Calculated properties

a near-interface Si dangling bond backed by three N, Si₃N₄ on the polar faces of GaN (5.1 Å into the amorphous Si3N4 from interface 2, the N face, (000-1), of GaN against Si3N4, total charge 0, reaction: among the atoms of Si-H + NH3, a step that breaks Si-H, Si-H and N-H and forms Si-H, Si-H and H-N) was studied in RPBE (remark: one path at one site in one model; not checked against measurements), where its reaction energy (final less initial state) equals 0.00 eV. missing O atom near the interface of a SiO₂ film on Si(001) (0.0 Å into the Si from interface 1, total charge +1, reaction: Si-H-Si → Si-Si + H on a nearby anion) was studied in r²SCAN (remark: one path at one site in one model; not checked against measurements), where its reaction energy (final less initial state) equals 0.42 eV.